First-principles data

compound	system	functional	remark	out-of-plane IR intensity per cell [km/mol]
α-cristobalite SiO₂(101) surface with 4.9 single silanol groups per nm²	band of the Si-O stretch of OH bonded to Si (mixed with the bend of OH bonded to Si; motion of the slab's own bonds; the higher in wavenumber of 2 such; one mode per cell) at the reacting site before the step O-H* + Ir(MeCp)(chd) → O-Ir(chd)* + MeCpH (chd = 1,3-cyclohexadiene), in-plane cell area of 1.6 nm²	DFT-PBEsol	not checked against measurements	9.4